compound & symmetry & theory & result \\
\hline
Mg$_3$InGa$_{12}$ & P4/mmm & r2SCAN meta-GGA & average QTAIM atomic volume of Mg 6.3 Å^3; average QTAIM atomic volume of In 21.1 Å^3; average QTAIM atomic volume of Ga 21.2 Å^3 \\
Ba$_2$Pd$_5$P$_4$ & Fmmm & r2SCAN meta-GGA & average QTAIM atomic volume of Ba 26.2 Å^3; average QTAIM atomic volume of Pd 18.9 Å^3; average QTAIM atomic volume of P 18.3 Å^3 \\